[r2SCAN meta-GGA] zinc-blende Si₀.₅Ge₀.₅, (P_Si + V_Si) complex, ordered compound, not a random alloy, M_tot(q = -1) = 2 μB, M_tot(q = -2) = 1 μB (remark: the same atoms are lower as another defect; the spin is unsure; other motions may carry the capture; such barriers missed their lab check, and real ones can be far lower): non-radiative hole-capture barrier by Marcus theory, starting from charge state -2 = 0.52 eV
[DD-r2SCAN] MgO, point defect Cd_Mg, spin-polarized, total moment 1 μB at charge state +1 and 0 μB at charge state 0 (remark: such barriers missed their lab check, and real ones can be far lower): non-radiative hole-capture barrier by Marcus theory, starting from charge state 0 = 0.00 eV
[DD-r2SCAN] Si, (Ga_Si + Te_Si) complex, spin-polarized, total moment 0 μB at charge state +1 and 1 μB at charge state 0 (remark: depends on the cell's size; such barriers missed their lab check, and real ones can be far lower): ΔEb for e⁻ capture (Marcus), initial charge state +1 = 0.08 eV
[DD-r2SCAN] alpha-quartz SiO2 (P3221), Ag on Si's site, net spin 2 μB at charge +1 and 1 μB at charge 0 (remark: the same atoms are lower as another defect; a real capture probably passes through an excited state; the carrier changes its orbital on the way; such barriers missed their lab check, and real ones can be far lower): non-radiative hole-capture barrier by Marcus theory, starting from charge state 0 = 0.44 eV
[DD-r2SCAN] m-O₂Zr, point defect Cd_Zr, spin-polarized, total moment 1 μB at charge state -1 and 0 μB at charge state -2 (remark: one charge is never the lowest (negative U); the carrier changes its orbital on the way; the host also self-traps holes; such barriers missed their lab check, and real ones can be far lower): non-radiative hole-capture barrier by Marcus theory, starting from charge state -2 = 0.01 eV
[DD-r2SCAN] CdTe, point defect Re_Cd, spin magnetic moments of 0 and 1 μB in charge states +1 and 0, respectively, metastable in charge state 0 (remark: a lower electronic state was found; such barriers missed their lab check, and real ones can be far lower): ΔEb for e⁻ capture (Marcus), initial charge state +1 = 0.03 eV, hole capture barrier Eb (classical, CCD, initial charge state q = 0) = 1.15 eV, non-radiative hole-capture barrier by Marcus theory, starting from charge state 0 = 1.24 eV
[HSE06 hybrid DFT] AlN, point defect Cr_Al, spin-polarized, total moment 2 μB at charge state +1 and 3 μB at charge state 0 (remark: the carrier changes its orbital on the way; such barriers missed their lab check, and real ones can be far lower): ΔEb for e⁻ capture (Marcus), initial charge state +1 = 1.39 eV, hole capture barrier Eb (classical, CCD, initial charge state q = 0) = 0.91 eV, non-radiative hole-capture barrier by Marcus theory, starting from charge state 0 = 0.72 eV
[HSE06 hybrid DFT] monoclinic GaInO₄Zn (P2/m, No. 10), (Sn_Ga + Fᵢ) complex, cation-ordered structure, total magnetic moment 1 μB for q = +1 and 0 μB for q = 0 (remark: one vibration describes it poorly; from an extrapolated curve; such barriers missed their lab check, and real ones can be far lower): ΔEb for e⁻ capture (Marcus), initial charge state +1 = 0.10 eV, hole capture barrier Eb (classical, CCD, initial charge state q = 0) = 0.12 eV, non-radiative hole-capture barrier by Marcus theory, starting from charge state 0 = 0.15 eV
[DD-r2SCAN] OZn, point defect C_O, spin-polarized, total moment 3 μB at charge state +1 and 2 μB at charge state 0 (remark: one charge is never the lowest (negative U); such barriers missed their lab check, and real ones can be far lower): ΔEb for e⁻ capture (Marcus), initial charge state +1 = 0.12 eV, hole capture barrier Eb (classical, CCD, initial charge state q = 0) = 0.38 eV, non-radiative hole-capture barrier by Marcus theory, starting from charge state 0 = 0.25 eV
[r2SCAN meta-GGA] α-Al₂O₃, point defect Pt_Al, spin-polarized, total moment 0 μB at charge state +1 and 1 μB at charge state 0 (remark: the carrier changes its orbital on the way; such barriers missed their lab check, and real ones can be far lower): ΔEb for e⁻ capture (Marcus), initial charge state +1 = 0.82 eV, hole capture barrier Eb (classical, CCD, initial charge state q = 0) = 0.75 eV, non-radiative hole-capture barrier by Marcus theory, starting from charge state 0 = 0.55 eV
[DD-r2SCAN] GaN, (Ge_Ga + Nᵢ) complex, spin-polarized, total moment 2 μB at charge state +2 and 1 μB at charge state +1 (remark: the pair isn't bound at some charges; such barriers missed their lab check, and real ones can be far lower): ΔEb for e⁻ capture (Marcus), initial charge state +2 = 0.59 eV, hole capture barrier Eb (classical, CCD, initial charge state q = +1) = 0.13 eV, non-radiative hole-capture barrier by Marcus theory, starting from charge state +1 = 0.10 eV
[DD-r2SCAN] AsGa, (Zn_Ga + V_As) complex, spin magnetic moments of 0 and 1 μB in charge states 0 and -1, respectively, metastable in charge state 0 (remark: one charge is never the lowest (negative U); other motions may carry the capture; such barriers missed their lab check, and real ones can be far lower): non-radiative hole-capture barrier by Marcus theory, starting from charge state -1 = 0.20 eV
[r2SCAN meta-GGA] beta-Ga₂O₃, (S_O + V_O) complex, O sites: CN = 3 to Ga, d_avg = 1.91 Å, and CN = 3 to Ga, d_avg = 1.91 Å, M = 1 μB (q = +1), 0 μB (q = 0), metastable at q = 0 (remark: one charge is never the lowest (negative U); the host also self-traps holes; such barriers missed their lab check, and real ones can be far lower): non-radiative hole-capture barrier by Marcus theory, starting from charge state 0 = 0.13 eV
[r2SCAN meta-GGA] monoclinic HfO2 (P21/c), S on O's site next to a vacancy of O, on the O site with 3 Hf neighbours at a mean 2.08 Å and the O site with 3 Hf neighbours at a mean 2.08 Å, net spin 1 μB at charge +3 and 0 μB at charge +2, in a metastable form at charge +3 (remark: it has rearranged away from the named sites; one charge is never the lowest (negative U); the host also self-traps holes; from an extrapolated curve; such barriers missed their lab check, and real ones can be far lower): non-radiative hole-capture barrier by Marcus theory, starting from charge state +2 = 0.18 eV
[HSE06 hybrid DFT] beta-N₄Si₃ (P6₃/m, No. 176), point defect Tc_Si, spin-polarized, total moment 0 μB at charge state -1 and 1 μB at charge state -2 (remark: the carrier changes its orbital on the way; such barriers missed their lab check, and real ones can be far lower): ΔEb for e⁻ capture (Marcus), initial charge state -1 = 0.01 eV
[HISS] 4H-SiC (P63mc), S on C's site next to interstitial C, on the quasi-cubic site of C, net spin 1 μB at charge +3 and 0 μB at charge +2, in a metastable form at charge +2 (remark: the pair isn't bound at some charges; other motions may carry the capture; such barriers missed their lab check, and real ones can be far lower): ΔEb for e⁻ capture (Marcus), initial charge state +3 = 1.14 eV